DFT results

AlAs (aluminum arsenide), (110) face, slab thickness = 8.1 Å by PBE => electron affinity χ 4.20 eV [experimental value: AlAs (F-43m): electron affinity = 3.5 eV (approximate value)]